Computed values

| Compound | Space group | Case | Method | Result |
|---|---|---|---|---|
| orthorhombic Ag<sub>3</sub>Sn (100) | - | slab thickness = 7.3 Å | PBE | average nearest-neighbor distance 2.979 Å; film thickness measured between the outermost atomic centers 5.101 Å; minimum interatomic distance 2.916 Å |
| alpha′-Ag<sub>3</sub>In (111) | Pm-3m, #221 | slab thickness = 9.8 Å | PBE | average nearest-neighbor distance 2.967 Å; film thickness measured between the outermost atomic centers 7.895 Å; minimum interatomic distance 2.958 Å |
| rutile RuO<sub>2</sub> (100) | - | slab thickness = 4.5 Å | PBEsol | average nearest-neighbor distance 1.887 Å; film thickness measured between the outermost atomic centers 3.957 Å; minimum interatomic distance 1.885 Å |
| trigonal WSSe | P-3m1, #164 | 2D sheet, 2 monolayers | r2SCAN+D3(BJ) | average nearest-neighbor distance 2.450 Å; vertical distance between the top and bottom atoms 9.546 Å; average interlayer spacing 6.261 Å |
| In2GaP3 | I-4m2 | (100) surface, 8.1 Å film | PBEsol | average nearest-neighbor distance 2.436 Å; film thickness measured between the outermost atomic centers 6.630 Å; minimum interatomic distance 2.331 Å |
| orthorhombic magnesium zinc oxide (MgZnO<sub>2</sub>) | Cmmm, #65 | (100) facet, slab thickness = 3.9 Å | PBE | average nearest-neighbor distance 1.934 Å; film thickness measured between the outermost atomic centers 2.757 Å; minimum interatomic distance 1.913 Å |
| wurtzite GaSb | P63mc | (10-10) surface, 3.7 Å film | PBEsol | average nearest-neighbor distance 2.616 Å; film thickness measured between the outermost atomic centers 2.041 Å; minimum interatomic distance 2.616 Å |
| HfSn3Se8 | P2/m | sheet, 2 layers | PBE+D3(BJ) | average nearest-neighbor distance 2.705 Å; vertical distance between the top and bottom atoms 9.316 Å; average interlayer spacing 6.075 Å |